DFT results

CdMgSSe [#160], (0001) plane strained biaxially by +1.5%, remaining dimensions unchanged; MS-PBEl; E_strain: 3.713 meV atom⁻¹; direction-averaged in-plane stress σip (positive for tension): 1.654 GPa
GaAl3N3As [P3m1], -2.4% biaxial strain in the (0001) plane, other dimensions held; PET-OMAD-S (machine-learned potential); E_strain: 13.11 meV atom⁻¹; direction-averaged in-plane stress σip (positive for tension): -6.595 GPa